HSE predicts that ordered CdS0.25Se0.75 (space group Pmmm, #47) (remark: doubtful) has a calculated band gap of 0.48 eV.

HSE gives Cd2Ge2PSbAs2 (space group C2) a calculated band gap of 0.55 eV.

sX-LDA gives Ga3PAsSb (space group Imm2) (on the lattice of Al3PAsSb) a calculated band gap of 0.64 eV.

HSE predicts that monoclinic hafnium oxide (space group P2_1/c, #14) has a calculated band gap of 5.69 eV. Experimentally, it has a band gap of 6.0 eV (monoclinic, approximate).

r²SCAN gives Sr2SnGe2 (space group P2/m) a calculated band gap of 0.00 eV.

rVV10+SOC predicts that AgSeO3 (space group P-1, #2) (remark: doubtful: the gap is so narrow that the bands may be crossed or inverted) has a calculated band gap of 0.09 eV.

AM05 predicts that BaSr5SSe3Te2 (space group Cm) has a calculated band gap of 1.80 eV.

revPBE0 predicts that PbSnS2 (space group R3m) has a calculated band gap of 1.83 eV. In the lab, PbSnS2 (Pnma) shows an optical gap of 1.05 eV.